DFT results

r²SCAN run on Y5Pd2Al4 (Pbam) finished: interband ε2 (3 eV) = 14, interband ε2 (5 eV) = 6.9
r²SCAN run on Ba7Au4P (Cm) finished: field gradient Vzz (P) = -0.73 ×10²¹ V/m², field gradient's asymmetry (P) = 0.57
r²SCAN run on MnInTiS3 (Cmcm) finished: resistivity times mean free path along worst axis = 154 ×10⁻¹⁶ Ω m²
r²SCAN run on Co8Pt (I4/mmm) finished: nearest neighbours (Co–Co) = 2.44 Å, nearest neighbours (Co–Pt) = 2.57 Å
r2SCAN+rVV10 run on C13H9I4N (P-1) finished: volume = 14.6 Å³/atom
r2SCAN+rVV10 shifted to the HSE06 gap run on C8H8Br2CoN2S2 (C2/c) finished: onset of direct absorption at 1 per μm = 2.97 eV, calculated onset above band gap = 0.03 eV, onset of direct absorption at 10 per μm = 2.99 eV, direct absorption at 589 nm = 0.00 per μm, efficiency of an ideal solar cell 0.5 μm thick by direct absorption = 4.1 %
HSE06 run on Rb2MoO3(SeO3) (Pnma) finished: calculated band gap = 4.45 eV
r²SCAN run on CaMg4Zn2 (P42/mnm) finished: width of hyperbolic range = 0.00 eV, mean interband ε2 from 800 to 2500 nm = 59